| compound | space group | case | theory | remark | result |
|---|---|---|---|---|---|
| cubic SiC (3C, F-43m) with 3.12% of the carbon atoms replaced by lead (1.5×10²¹ cm⁻³) | - | neutral dopants on a regular lattice, r2SCAN cell of the dopant-free crystal, SOC off | HSE06 on r2SCAN geometries | not checked against measurements; the valence band edge is ill-defined | calculated mean energy of the lowest Pb p level in the gap (above the valence band edge) 0.56 eV; calculated bottom of the lowest Pb p level in the gap (above the valence band edge) 0.56 eV; calculated top of the lowest Pb p level in the gap (above the valence band edge) 0.56 eV; filling of the lowest Pb p level in the gap 100 %; share on Pb of the lowest Pb p level in the gap 34 % |
| alpha-Al2O3 | - | Be substituting for Al (BeAl), charge +1, spin 1, about C1 symmetry, nucleus: Al with 6 O at 1.82 to 1.98 Å, 1.89 Å from the atom with the most spin | PBEsol on HSE06 geometries | - | ²⁷Al nuclear quadrupole coupling constant (NQCC) -2.14 MHz; net spin within the atom's Voronoi cell -0.004 electrons |
| reaction CH3OH* → CH3* + OH* on Ir(211) precovered with 1.6 (MeCp) per nm² | - | cell cross-section 1.82 nm^2 | optB88-vdW//rev-vdW-DF2 | not checked against measurements | reaction energy E_rxn, non-interacting separate adsorbates -1.06 eV |
| Rh(PF3) adsorbed on P-precovered Rh(111) with 6.0 P atoms per nm² | - | cell cross-section 1.01 nm^2 | rev-vdW-DF2 | - | d(Rh_ads–P_surf), shortest 2.28 Å; nearest-neighbour distance from adsorbate Rh to surface Rh 2.74 Å; intra-adsorbate Rh–P bond length 2.18 Å; intra-adsorbate F–P bond length 1.58 Å |
| reaction H2O* → OH* + H* on Ru(0001) precovered with 2.9 TMM per nm² | - | 1.02 nm² cell, tmm: trimethylenemethane | rev-vdW-DF2 | - | O–H distance in the transition state, breaking bond 1.40 Å; rigid-slab imaginary frequency at the first-order saddle point, given as a positive number 1078 cm-1; net atomic Bader charges summed over the adsorbate in the transition state -0.37 e; ΔE_ZPE‡ for the forward reaction -0.14 eV |
| unsupported 8-cation-layer (011) slab cleaved from ferroelectric o-ZrO2 (Pca21) | - | polar axis: c, surface substitution: O by NH, 1 per face, cell area: 38 Å² | one-shot HSE06 on r2SCAN+rVV10 orbitals and geometries | not checked against measurements; it may have no barrier to the lower form; sensitive to the arrangement of H; only metastable; the k-mesh can miss a band edge | IE (positive polar face) 5.80 eV; ionisation energy I of the surface with negative bound charge 6.87 eV; electron affinity (EA) on the face with positive polarisation charge 1.57 eV; E_ea (negatively polarised face) 2.64 eV; calculated band gap (counting any surface states) 4.23 eV |
| formation of [V(NH2OH)(H2O)5]³⁺ from [V(H2O)6]³⁺ and NH2OH in water with loss of H2O | - | ligand, in any protonation state: hydroxylamine | PBE0-D3(BJ)/SMD//B3LYP-D4 with no outer waters | the same calculation in ωB97M-V/SMD missed its lab check; the method's mean absolute error on like measurements is 10.0 log units | log stability constant (log₁₀ K) at 25 °C 9.4 |
| w-AlN | - | Sb substituting for N (SbN), spin-polarized, total moment 3 μB at charge state +3 and 2 μB at charge state +2 | HISS | the spin is unsure | mass-weighted lattice relaxation ΔQ between the +3 and +2 charge states 1.57 amu^½ Å; peak atomic displacement for the +3/+2 charge-state pair 0.10 Å |
| non-crystalline SiO2 carrying 4.1 OH per nm² of surface | - | C atom (in C6H16N2Zr; bonded to 2 H, N and C; one of 2 alike) of the adsorbed product of the step O-H* + O-Zr(NEtMe)3* → (O)2Zr(NEtMe)2* + HNEtMe (earlier: Zr(NEtMe)4 binds at O-H and loses NEtMe as HNEtMe), areal coverage of 0.69 per square nanometer | PBEsol ΔSCF on r2SCAN+rVV10 geometries | its lab check passed, but had no case like this; one small patch, and a learned potential made the glass; the surface is metastable, as it has a lower form; the product may have lower forms | C 1s core-level binding energy (CLBE, from the surface's pre-adsorption vacuum level, aligned to one measured peak) 290.98 eV |
| TiN | Fm-3m | periodically ordered alloy containing 1 Co_Ti per 8 Ti lattice sites, neutral Ti7CoN8 cell of symmetry Fm-3m, in tension along [100], other stresses relaxed | PBEsol | - | Cauchy stress at 12.5% tensile strain 30.7 GPa; Cauchy stress at 13.1% tensile strain 30.5 GPa; Cauchy stress at 13.8% tensile strain 26.0 GPa; Cauchy stress at 15% tensile strain 27.1 GPa |
| NH2 adsorbed on the mixed aluminum/cobalt-terminated (110) face of CoAl already covered with 3.3 iodine atoms per square nanometer | - | cell cross-section 0.91 nm^2 | rev-vdW-DF2 | - | d(N_ads–Al_surf), shortest 1.93 Å; d(N_ads–Co_surf), shortest 2.01 Å; length of the longest N-H bond within the adsorbed species 1.03 Å |
| Cu | Fm-3m | ordered alloy with Rh on 1 of 16 Cu sites, neutral Cu15Rh cell of symmetry Im-3m, in tension along [110], other stresses relaxed | r2SCAN | - | [001] lateral strain at a longitudinal tensile strain of 10% -10.2 % |
| SiHMe3 adsorbed on bare bixbyite Y2O3(111) | - | coverage 0.52 per nm², intact | ωB97M-V//r2SCAN+rVV10 | not checked against measurements; at best metastable, as a reacted form is lower in r2SCAN+rVV10 | adsorption energy E_ads (negative = exothermic) -0.95 eV |
| sphalerite (ZnS) | - | sulfur–zinc divacancy (VS–VZn), charge -2, atom: Zn with 4 S at 2.26 to 2.38 Å, 3.7 Å from the defect | PBEsol ΔSCF on r2SCAN geometries | such values missed their lab check, which had only other elements | change in zinc 2p binding energy from its perfect-crystal value -0.87 eV |
| cleavage of the B–N bond between B(NH2)2 and NHB(NH2)2 by OH⁻ (aq), cluster model of BN | - | 1 M etchant, 3 more waters treated explicitly, associative channel | ωB97M-V/SMD//B3LYP-D4 | this method missed its lab check | ΔE_elec of the product complex vs. separated reactants -73.6 kJ mol⁻¹ |
| gas-phase reaction of Ta(N(CH3)2)5 with HCOOH to form Ta(N(CH3)2)4(HCOO) and HN(CH3)2 | - | - | ωB97X-D3(BJ) | - | reaction entropy change ΔS at 298 K and a pressure of 1 bar 9.8 J/(mol K); zero-point energy correction to the reaction enthalpy 3.4 kJ mol⁻¹ |